Calculated properties

- SrPbCu4O6 [C2/m], -1.5% uniaxial strain along [100]: SevenNet-0 (machine-learned potential) energy relative to the unstrained structure 1.592 meV/atom, uniaxial stress (tension positive) -2.490 GPa
- Ti3Pt2NiSi3 [P3m1], -1% uniaxial strain along [11-20]: AK13 (remark: doubtful) reciprocal of the direction-averaged inverse hole effective mass 0.983 m_0
- NiAuIn [Imma]: WC atomic volume 18.1 Å³ per atom
- C7H8Cl2O4 [C2], at 4 GPa: rVV10 (remark: doubtful) effective mass of electrons 4.38 m_0